Relaxed structures from a DFT study of interstitial In near the interface of amorphous HfO2 on amorphous In3GaZn2O8

They can include metastable forms and reference structures, such as a clean host or a free molecule. Learned potentials proposed many of the starting structures, and made any amorphous part.

A periodic cell (Ga10Hf40In30O160Zn20), relaxed in r2SCAN:
260
Lattice="11 0 0 0 11 0 0 0 26.6804" pbc="T T T"
O 4.348 5.752 0.325
In 1.717 9.248 0.251
O 5.052 0.018 0.519
Ga 0.841 4.078 0.739
O 3.469 8.271 0.727
In 9.627 1.826 0.939
O 10.507 5.39 0.906
Zn 5.051 1.876 1.094
O 0.402 7.784 1.127
O 7.003 5.303 1.424
Zn 6.9 7.39 1.415
O 7.403 9.66 1.482
O 8.848 7.343 1.601
In 9.606 9.389 1.782
O 0.599 2.603 1.919
O 0.694 10.213 1.897
In 1.896 0.943 1.964
O 1.941 5.059 1.967
In 4.852 9.518 1.96
In 3.642 6.519 2.095
Zn 7.204 0.415 2.29
In 8.882 5.252 2.329
Zn 5.904 4.124 2.433
Ga 0.723 6.451 2.404
O 9.228 0.404 2.471
O 3.573 2.144 2.462
O 6.435 2.284 2.481
O 9.153 3.189 2.746
O 5.372 7.617 2.753
O 3.112 10.406 2.957
Zn 3.018 3.808 3.278
O 2.101 7.337 3.309
O 4.588 5.032 3.457
O 5.753 10.714 3.557
O 10.496 5.917 3.656
In 1.511 9.247 3.7
Zn 4.196 0.84 3.906
Zn 7.74 2.458 3.936
O 10.25 9.085 3.891
In 0.002 3.351 3.973
O 7.878 5.614 4.232
O 0.683 1.249 4.296
In 9.921 0.123 4.503
In 5.738 6.593 4.642
In 9.208 7.368 4.625
O 1.839 3.983 4.762
O 7.969 0.683 4.896
O 7.262 8.101 4.865
In 6.596 9.934 5.332
O 3.5 1.279 5.597
O 6.993 3.106 5.639
O 9.76 3.657 5.6
O 3.8 6.955 5.687
Ga 8.043 4.646 5.849
O 1.791 9.376 5.781
In 2.574 5.298 6.192
In 1.522 0.964 6.255
O 6.299 5.544 6.338
O 4.737 9.695 6.409
O 10.558 -0.001 6.533
O 9.883 7.806 6.54
Ga 3.299 8.505 6.546
In 7.597 1.422 6.864
Zn 5.438 3.587 6.864
Zn 0.2 9.142 6.969
Ga 4.287 0.393 7.055
O 7.449 10.354 7.221
O 5.593 1.594 7.484
O 3.769 4.264 7.486
O 8.775 5.162 7.526
O 0.976 5.504 7.47
In 10.617 3.9 7.579
O 0.806 2.16 7.915
Ga 9.127 6.932 7.93
O 2.706 0.223 7.961
O 9.041 2.296 7.999
Zn 6.216 6.112 8.14
O 2.745 8.094 8.263
In 10.193 0.58 8.613
O 6.232 4.146 8.714
O 7.532 7.461 8.719
O 0.329 9.755 8.865
Zn 1.418 6.696 8.991
In 6.965 9.506 9.061
Zn 2.156 1.9 9.29
O 10.366 6.981 9.299
Zn 5.546 1.395 9.544
In 8.031 3.581 9.486
O 5.099 10.483 9.541
In 4.234 4.45 9.564
In 2.45 9.748 9.566
O 3.973 2.421 9.848
O 10.06 4.206 9.791
O 8.902 10.081 9.805
O 5.265 6.379 9.859
O 7.33 1.723 10.055
O 2.617 5.693 10.26
Ga 10.389 8.788 10.286
O 10.208 1.298 10.589
O 2.158 0.462 10.712
O 1.228 8.057 10.704
Ga 9.795 5.88 10.809
O 1.72 3.03 11.094
In 6.985 6.906 11.127
In 3.784 7.214 11.117
O 6.458 8.895 11.066
O 8.033 5.034 11.232
O 9.085 7.582 11.345
In 8.374 0.583 11.391
In 10.726 3.088 11.529
O 3.489 9.188 11.492
Ga 5.13 10.114 11.529
Zn 0.648 0.373 11.856
In 3.508 1.913 11.899
O 5.373 0.893 12.1
O 4.071 4.082 12.095
O 10.723 9.685 12.092
In 2.067 4.806 12.168
O 10.873 5.203 12.164
O 5.343 6.79 12.569
In 1.325 8.354 12.792
Zn 7.982 3.932 12.98
O 7.87 10.364 12.96
O 10.836 1.649 13.089
O 7.909 1.978 13.058
O 2.621 6.637 13.166
In 9.119 8.714 13.171
Ga 4.903 5.156 13.313
O 2.57 0.981 13.529
O 5.202 9.937 13.619
O 10.719 7.445 13.845
O 6.365 4.277 13.86
O 1.23 3.926 13.954
O 7.675 7.525 13.981
Zn 5.895 8.158 13.957
Hf 6.464 0.547 14.104
Zn 3.417 10.399 14.333
Zn 9.353 1.446 14.352
O 9.169 4.576 14.406
Hf 10.962 5.523 14.402
O 2.228 8.801 14.67
Hf 1.161 1.916 14.757
O 5.188 1.972 15.069
O 4.257 5.319 15.059
O 8.146 0.378 15.347
O 0.597 0.038 15.428
Hf 3.14 7.036 15.379
Zn 8.24 6.665 15.546
O 10.403 2.516 15.637
O 4.911 8.029 15.643
Hf 5.798 3.905 15.777
O 1.473 5.952 15.831
O 2.466 2.397 16.221
O 5.934 10.822 16.175
O 7.477 2.781 16.338
O 9.976 5.947 16.267
O 3.188 10.71 16.295
O 6.971 5.417 16.435
Hf 9.209 3.902 16.485
Hf 1.389 9.777 16.663
Hf 4.389 1.212 16.834
O 7.657 7.962 17.01
Hf 5.835 8.98 17.173
Hf 7.816 0.877 17.251
O 2.558 7.836 17.302
O 4.647 3.436 17.372
O 10.835 8.297 17.356
O 0.153 4.125 17.601
Hf 0.653 6.42 17.659
O 9.514 10.682 17.654
Hf 2.051 3.328 17.911
O 9.263 2.091 18.219
O 5.974 1.29 18.314
O 8.619 4.655 18.274
Hf 9.067 8.808 18.307
Hf 7.055 6.048 18.375
O 5.333 7.409 18.409
O 4.522 9.915 18.526
O 7.254 10.031 18.51
O 1.32 10.679 18.48
O 3.381 1.875 18.667
O 2.202 5.201 18.716
O 0.915 2.142 19.118
Hf 10.501 0.573 19.215
Hf 3.616 8.158 19.34
Hf 5.252 2.999 19.441
Hf 10.069 3.675 19.437
O 5.986 4.832 19.389
O 10.689 5.88 19.511
O 8.356 7.204 19.485
O 1.496 7.725 19.733
O 10.031 9.481 19.982
Hf 5.937 10.723 20.024
Hf 2.522 0.671 20.078
O 6.842 2.442 20.511
Hf 1.541 5.788 20.634
O 4.54 1.049 20.725
O 9.842 1.941 20.7
O 3.642 6.601 20.651
O 2.742 9.704 20.724
O 8.759 4.497 20.773
O 5.122 9.063 20.916
O 0.654 0.185 21
O 0.519 3.99 21.034
O 4.285 3.692 21.136
Hf 9.307 6.358 21.135
Hf 0.717 9.08 21.178
O 7.369 10.682 21.378
O 2.315 1.919 21.714
O 0.111 6.983 21.886
Hf 7.495 3.487 21.995
Hf 0.335 2.144 22.07
O 8.032 7.618 22.088
Hf 4.409 5.495 22.199
O 6.421 5.207 22.386
O 2.276 5.645 22.532
Hf 4.16 2.151 22.645
Hf 3.925 9.136 22.571
Hf 8.216 9.531 22.655
O 1.975 8.566 22.815
O 10.23 9.404 22.79
O 4.206 0.032 23.111
O 8.867 5.387 23.105
O 6.197 2.361 23.262
O 8.905 2.615 23.278
O 4.813 7.369 23.277
O 4.045 4.058 23.62
O 0.616 0.669 23.721
O 0.445 3.248 23.811
Hf 7.264 6.595 23.802
Hf 1.357 6.873 23.815
O 8.623 10.922 24.249
O 7.281 8.656 24.265
Hf 9.736 4.202 24.535
O 3.219 1.836 24.555
Hf 7.535 1.705 24.676
Hf 10.514 10.251 24.68
O 6.138 0.189 24.927
O 10.937 5.91 24.904
O 3.743 9.201 24.859
O 5.763 5.791 24.999
O 2.805 6.306 25.052
O 0.584 8.502 25.235
Hf 4.131 0.119 25.254
Hf 1.183 1.894 25.262
O 8.061 3.506 25.5
O 8.397 6.281 25.511
Hf 3.869 4.32 25.59
Hf 4.491 7.384 25.579
Hf 7.287 9.891 26.075
O 10.85 0.567 26.196
O 10.614 3.122 26.201
O 9.293 9.151 26.223
O 2.182 3.504 26.285
Zn 6.772 4.688 26.298
Hf 10.034 7.108 26.349
O 5.292 3.156 26.371
O 2.387 0.311 26.51
O 7.936 0.955 26.636
O 6.04 8.295 26.557

A periodic cell (Ga20Hf80In61O320Zn40, charge +3), relaxed in HSE06:
521
Lattice="11 11 0 -11 11 0 0 0 26.6804" pbc="T T T"
O -5.789 14.37 0.033
O 4.341 5.879 0.321
In 1.679 9.267 0.264
O 4.336 16.752 0.333
In 1.735 20.219 0.259
O -5.953 10.963 0.501
O 5.023 11.068 0.548
Ga 0.826 4.086 0.734
O -7.511 8.265 0.731
O 3.45 8.341 0.716
Ga 0.809 15.064 0.763
In -1.363 1.835 0.934
O -0.503 5.401 0.923
O -0.526 16.372 0.896
In -1.363 12.805 0.957
O 0.383 7.805 1.131
Zn -5.995 12.78 1.105
Zn 5.032 12.925 1.117
O 0.46 18.724 1.088
O -3.982 5.299 1.43
Zn -4.11 7.375 1.42
Zn 6.913 7.471 1.43
O -3.966 16.395 1.407
O -3.605 9.679 1.481
O 7.433 9.668 1.459
O -2.16 7.358 1.577
O -2.114 18.383 1.604
In -1.418 9.401 1.79
In -1.385 20.416 1.78
O 0.604 2.588 1.899
O 1.934 5.096 1.923
O 0.672 10.236 1.909
In -9.138 11.905 1.94
In 1.893 11.956 1.904
O 0.574 13.584 1.929
O 0.69 21.165 1.89
In -6.156 9.493 1.97
In 4.794 9.564 1.961
Zn -5.252 15.113 2.025
O 1.929 16.046 1.975
In 3.618 6.583 2.093
In 3.654 17.507 2.108
Zn 7.187 11.425 2.234
In -2.113 5.266 2.346
Zn -3.804 11.423 2.31
In -2.129 16.263 2.331
Ga 0.704 6.462 2.396
O -7.477 13.096 2.449
O -4.592 13.274 2.445
Ga 0.737 17.441 2.408
O -1.782 11.408 2.47
O 9.231 11.418 2.469
O 3.534 13.173 2.45
O 6.437 13.298 2.489
Zn 5.927 15.145 2.47
O 5.344 7.675 2.739
O -1.832 3.2 2.755
O -5.628 7.605 2.779
O -1.845 14.222 2.799
O -7.914 10.377 2.949
O 3.063 10.431 2.948
Zn 3.024 3.823 3.174
O 4.606 5.038 3.323
O 2.077 7.366 3.293
Zn 2.983 14.823 3.303
O 2.117 18.328 3.3
O 5.722 10.745 3.535
O 4.582 16.03 3.477
O -5.281 10.688 3.556
O -0.504 16.922 3.644
O -0.529 5.983 3.66
In 1.473 9.265 3.694
In 1.529 20.216 3.727
O -0.794 9.124 3.898
Zn -6.841 11.825 3.879
Zn 4.155 11.868 3.862
Zn 7.758 13.405 3.933
Zn -3.348 13.52 3.886
O -0.723 20.083 3.902
In -0.012 3.291 3.969
In -0.046 14.419 4.025
O -3.123 5.61 4.232
O -3.079 16.633 4.25
O 0.666 1.216 4.296
O 0.545 12.356 4.393
In 5.757 6.551 4.542
In -1.118 11.138 4.522
In 9.906 11.103 4.498
O 1.824 3.969 4.646
In -1.807 18.384 4.593
In -5.255 6.553 4.677
In -1.788 7.389 4.66
O 7.241 8.105 4.795
O 1.812 15.018 4.799
O -3.75 8.06 4.919
O 7.973 11.643 4.911
O -3.065 11.698 4.851
In -4.429 9.902 5.289
In 6.551 9.916 5.279
O 3.351 12.33 5.507
O -1.225 3.612 5.615
O -7.513 12.251 5.586
O -3.956 14.13 5.645
O 7.034 14.054 5.643
O 3.785 6.915 5.675
O -1.201 14.762 5.723
O 3.822 17.907 5.749
Ga -2.926 4.608 5.812
O -9.168 9.255 5.82
O 1.747 9.339 5.759
Ga -2.921 15.676 5.867
In 2.519 5.271 6.06
In -9.479 11.969 6.235
In 2.605 16.257 6.245
O -4.7 5.441 6.341
O 4.653 9.704 6.314
In 1.406 12.125 6.299
O -4.693 16.577 6.276
O -6.256 9.692 6.438
O -1.053 7.87 6.537
Ga 3.253 8.476 6.485
O 10.595 10.948 6.506
O -1.173 18.768 6.526
Ga -7.641 8.459 6.608
O -0.491 11.065 6.621
In -3.383 12.406 6.804
Zn -5.531 14.627 6.751
Zn 5.471 14.557 6.833
Ga 4.156 11.403 6.874
In 7.561 12.385 6.887
Zn 0.187 20.076 6.897
Zn 0.218 9.237 7.02
Ga -6.702 11.404 7.028
O -3.606 10.358 7.143
O 7.372 10.322 7.163
O 3.753 4.218 7.303
O -2.212 5.258 7.436
O 0.99 5.405 7.408
O 5.503 12.523 7.373
O -5.39 12.615 7.466
O 3.8 15.191 7.507
In -0.465 3.875 7.621
O -2.289 16.196 7.615
O 1.042 16.515 7.56
In -0.395 14.991 7.686
O 0.783 2.142 7.86
Ga -1.772 6.979 7.916
O 2.639 11.298 7.906
Zn 6.125 6.243 8.018
O -8.268 11.236 7.963
O 0.715 13.227 8.006
Ga -1.952 17.996 7.951
O -1.99 2.216 8.054
O -2.123 13.292 8.124
Zn -4.43 5.915 8.155
O 2.687 8.148 8.239
O -8.024 8.067 8.41
In 10.238 11.506 8.55
O -3.356 7.515 8.718
O 7.445 7.564 8.705
In -0.885 11.618 8.711
O -4.827 15.245 8.661
O 6.355 14.918 8.776
O 0.388 20.662 8.793
Zn 1.486 6.618 8.855
In -4.054 9.531 8.987
O 0.252 9.756 8.998
In 6.954 9.736 9.069
Zn 1.453 17.692 9.063
Zn -8.885 12.892 9.23
In 4.175 4.48 9.32
O -0.502 6.896 9.272
O -0.685 17.973 9.289
Zn 5.357 12.295 9.377
Zn 2.067 12.978 9.383
In -2.996 14.768 9.413
In -8.605 9.761 9.525
In 2.626 9.854 9.514
Zn -5.453 12.536 9.451
In 4.344 15.407 9.529
O 4.852 10.37 9.597
O -5.775 10.648 9.617
In -2.994 3.206 9.734
O 5.147 6.506 9.719
O 8.997 9.966 9.719
O 7.214 12.043 9.716
O -0.998 4.127 9.761
O -5.544 6.233 9.754
O -2.413 10.51 9.768
O -7.094 13.497 9.848
O 3.944 13.421 9.901
O -0.997 15.223 9.885
O 2.631 5.572 10.184
Ga -0.587 19.748 10.248
O 2.787 16.736 10.267
Ga -0.314 8.603 10.361
O -0.684 1.139 10.515
O -3.926 13.249 10.521
Ga -1.179 5.8 10.727
In -6.961 7.364 10.684
O -8.899 11.435 10.677
O 2.16 11.47 10.726
O -0.829 12.408 10.688
O 1.198 18.983 10.701
O 1.411 7.872 10.776
Ga -1.22 16.914 10.817
In 6.914 7.073 10.857
O -4.732 8.788 10.931
In 3.684 7.213 11.031
O 1.569 2.956 11.129
In -3.934 6.954 11.097
O 6.585 9.099 11.101
O -2.94 5.202 11.191
O -1.775 7.651 11.237
O 1.654 14.038 11.157
O -3.062 16.239 11.239
In 8.453 11.458 11.275
O -1.942 18.617 11.333
O -7.513 9.18 11.391
Ga -5.89 10.158 11.507
In -2.637 11.693 11.472
In -0.468 2.96 11.589
O 3.486 9.166 11.618
Ga 5.106 10.118 11.577
O -2.582 2.604 11.754
Zn 0.621 11.39 11.846
In -7.748 12.817 11.828
In -0.314 14.137 11.756
Zn -10.393 11.325 11.882
In 3.52 12.911 11.938
In 1.991 4.736 12.037
O -0.139 5.159 12.146
O -0.122 9.609 12.075
O -5.823 11.989 12.133
O 4.049 15.023 12.129
In 2.113 15.855 12.081
O -0.264 20.622 12.073
O 5.382 11.866 12.245
O -6.834 14.926 12.217
O -0.112 16.263 12.165
In -4.865 13.912 12.273
O 5.38 6.816 12.449
O -5.762 6.752 12.477
In 1.459 8.311 12.826
In 1.317 19.299 12.776
Zn -2.959 4.136 12.919
O 2.807 6.426 13.049
O -3.041 10.29 12.954
In -1.799 8.645 13.099
O 8.022 10.559 13.06
In -1.909 19.72 13.111
O -0.215 1.524 13.181
O -0.232 12.541 13.187
O -3.371 12.83 13.18
Ga 4.635 5.355 13.344
Ga 4.974 16.103 13.252
Zn -3.026 16.387 13.276
O 2.203 17.465 13.447
O -5.754 9.912 13.515
O -8.473 11.925 13.547
O 2.598 11.962 13.557
O 5.235 9.827 13.686
O -4.675 15.43 13.686
O -0.196 7.417 13.807
O 6.384 15.107 13.796
O 1.272 3.907 13.927
O -3.301 7.46 13.865
Zn -5.123 8.078 13.871
O 1.229 14.867 13.896
O -0.348 18.532 13.918
Zn 5.902 8.017 13.956
O -3.262 18.343 13.954
Hf -4.422 11.394 14.231
Hf 6.346 11.421 14.24
Zn -7.542 10.369 14.326
O -1.783 4.515 14.402
Hf -0.015 5.505 14.379
Zn 3.401 10.358 14.364
O -1.663 15.629 14.38
Hf 0.161 16.633 14.416
O -8.715 8.785 14.612
Hf 1.211 2.005 14.72
O 2.324 8.688 14.674
Hf 1.231 13.009 14.718
Zn 9.803 11.747 14.768
Zn -1.188 11.782 14.786
O -5.719 12.986 15.01
O 4.331 16.332 14.992
O 5.187 12.927 15.101
O 4.324 5.343 15.158
O 0.542 10.949 15.392
O -10.492 10.973 15.41
O 8.072 11.472 15.384
Hf 3.145 18.01 15.373
Zn -2.785 6.681 15.522
O -2.809 11.194 15.463
Hf 3.184 7.053 15.581
O -6.071 8.039 15.591
O -0.516 2.453 15.699
O 4.99 7.994 15.676
O -0.513 13.436 15.705
Hf -5.111 14.896 15.747
Zn -2.567 17.806 15.688
O 1.486 5.941 15.816
Hf 5.799 14.902 15.769
O 1.58 16.841 15.959
O -1.02 5.936 16.215
O -5.108 10.826 16.186
O 5.869 10.785 16.194
O -8.487 13.444 16.211
O 2.481 13.385 16.245
O 3.13 10.707 16.302
O -7.845 10.779 16.261
O -3.443 13.751 16.301
O -3.927 16.426 16.347
O -0.896 16.98 16.271
O -4.057 5.435 16.394
O 7.468 13.805 16.381
Hf -1.707 14.894 16.41
Hf -1.765 3.852 16.452
Hf -9.576 9.768 16.683
Hf 1.363 9.771 16.744
Hf -6.59 12.265 16.807
Hf 4.34 12.222 16.875
O -3.329 7.958 16.997
O 7.687 8.008 17.016
Hf -5.168 8.954 17.165
Hf 5.838 8.97 17.241
O 2.567 7.874 17.345
Hf -3.169 11.899 17.334
Hf 7.782 11.935 17.331
O -6.194 14.393 17.311
O 2.525 18.883 17.254
O -0.169 8.274 17.377
O 4.671 14.402 17.352
O -0.173 19.328 17.388
O 0.127 4.141 17.599
Hf 0.583 6.361 17.64
O 0.14 15.107 17.621
O -1.465 10.685 17.699
O 9.475 10.719 17.67
Hf 0.685 17.458 17.713
Hf 2.007 3.328 17.91
Hf 2.012 14.335 17.931
O -1.754 2.111 18.238
O -2.359 4.678 18.218
O -2.348 15.647 18.196
Hf -1.939 8.811 18.334
O -5.015 12.277 18.331
O 5.949 12.284 18.336
O -1.758 13.066 18.285
Hf -3.896 17.014 18.344
Hf -3.923 6.035 18.352
O -5.672 7.403 18.383
O 5.349 7.402 18.431
Hf -1.925 19.842 18.354
O -6.474 9.898 18.507
O 4.518 9.916 18.549
O -3.749 10.023 18.494
O 7.235 10.041 18.537
O -9.682 10.704 18.461
O 1.304 10.695 18.504
O 2.177 5.198 18.681
O -7.6 12.938 18.656
O 3.365 12.899 18.69
O 2.201 16.183 18.753
O 0.91 2.149 19.11
Hf -0.495 0.59 19.23
O 0.904 13.147 19.151
Hf -0.512 11.578 19.279
O -4.996 15.822 19.324
O 5.988 15.831 19.345
Hf -0.951 3.698 19.45
Hf -7.35 8.16 19.389
Hf 3.659 8.166 19.449
Hf -0.946 14.683 19.444
O -0.308 5.901 19.51
O -2.648 7.205 19.483
Hf -5.72 13.999 19.463
Hf 5.247 14.016 19.461
O -0.303 16.893 19.513
O -2.634 18.199 19.468
O 1.52 18.724 19.719
O 1.55 7.747 19.8
O -0.962 9.478 20.002
Hf -5.086 10.697 20.014
O -0.959 20.521 19.998
Hf 5.906 10.728 20.057
Hf -8.466 11.699 20.073
Hf 2.505 11.708 20.123
O -4.147 13.465 20.528
O 6.833 13.454 20.515
Hf 1.552 5.805 20.641
O -1.143 1.958 20.701
O -2.277 4.519 20.738
O 3.658 6.539 20.655
O -8.261 9.726 20.718
O -6.457 12.043 20.712
O 4.522 12.061 20.741
O -1.167 12.963 20.729
O -2.292 15.531 20.715
Hf 1.541 16.791 20.662
O 3.641 17.594 20.671
O 2.734 9.747 20.773
O -5.91 9.029 20.888
O 5.083 9.05 20.928
O 0.512 4.005 21.014
O -10.326 11.208 20.986
O 0.643 11.201 21.03
O 0.479 15.018 21.051
Hf -1.683 17.36 21.135
Hf -1.695 6.364 21.15
Hf 0.72 9.09 21.214
O -6.66 14.695 21.176
O 4.302 14.706 21.154
Hf 0.737 20.094 21.186
O -3.653 10.641 21.355
O 7.345 10.664 21.389
O -8.664 12.941 21.706
O 2.301 12.952 21.739
O 0.119 6.979 21.89
O 0.125 18.005 21.875
Hf -3.491 14.518 22.012
Hf 7.49 14.502 22.007
Hf 0.357 2.164 22.071
O -2.963 7.617 22.094
Hf 0.315 13.17 22.105
O -2.937 18.631 22.083
Hf 4.407 16.505 22.234
Hf 4.401 5.496 22.262
O -4.581 5.217 22.395
O -4.579 16.235 22.391
O 2.269 5.639 22.539
O 2.272 16.651 22.548
Hf -7.073 9.13 22.586
Hf 3.903 9.177 22.623
Hf -2.784 9.529 22.655
Hf 8.243 9.544 22.659
Hf -6.817 13.155 22.669
Hf 4.157 13.174 22.668
O 1.972 8.569 22.841
O -0.77 9.393 22.802
O 1.986 19.57 22.804
O -0.744 20.43 22.788
O -2.136 5.378 23.079
O -6.782 11.026 23.109
O 4.216 11.072 23.135
O -2.135 16.373 23.072
O -2.11 2.631 23.285
O -6.173 7.373 23.272
O 4.801 7.405 23.278
O -4.781 13.371 23.263
O 6.199 13.374 23.267
O -2.067 13.633 23.273
O 4.041 15.065 23.637
O 0.631 0.692 23.716
O 0.591 11.691 23.729
O -6.932 15.047 23.679
O 0.433 3.258 23.808
Hf -3.739 6.6 23.806
Hf 1.35 6.869 23.827
O 0.444 14.273 23.834
Hf -3.725 17.611 23.78
Hf 1.363 17.886 23.83
O -2.372 10.918 24.225
O -3.721 8.665 24.258
O 7.317 8.658 24.253
O 8.638 10.923 24.255
Hf -1.281 4.224 24.548
O -7.759 12.818 24.576
O 3.213 12.857 24.58
Hf -1.269 15.222 24.553
Hf -0.491 10.251 24.689
Hf -3.428 12.692 24.658
Hf 7.54 12.714 24.678
Hf -0.459 21.268 24.685
O -7.25 9.178 24.837
O 3.741 9.245 24.85
O -0.058 5.915 24.92
O -4.864 11.224 24.941
O -0.065 16.931 24.898
O -5.235 5.803 25.008
O 5.758 5.836 24.987
O 2.825 6.316 25.04
O 6.15 11.197 24.95
O 2.813 17.308 25.052
O 0.579 8.508 25.245
Hf -6.875 11.09 25.248
O 0.611 19.522 25.231
Hf 1.191 1.921 25.254
Hf 4.141 11.154 25.281
Hf 1.168 12.904 25.269
O -2.948 3.509 25.501
O -2.581 6.259 25.48
O -2.98 14.516 25.458
O -2.583 17.253 25.483
Hf 3.856 4.412 25.64
Hf -6.499 7.378 25.598
Hf 4.499 7.446 25.581
Hf 3.832 15.325 25.604
Hf -3.72 9.902 26.083
Hf 7.329 9.9 26.056
O -0.136 0.596 26.187
O -0.393 3.138 26.2
O -1.716 9.162 26.22
O -0.144 11.56 26.2
O -0.422 14.108 26.206
O -1.671 20.155 26.217
O 2.171 3.543 26.261
Zn -4.253 4.672 26.309
O 2.148 14.51 26.3
Zn -4.117 15.834 26.255
Hf -0.982 7.12 26.363
O 5.266 14.177 26.375
Hf -0.951 18.116 26.366
O 6.053 8.34 26.531
O -8.611 11.278 26.51
O 2.374 11.316 26.509
O -4.945 8.289 26.554
O -3.035 11.963 26.606
O 7.959 11.963 26.635
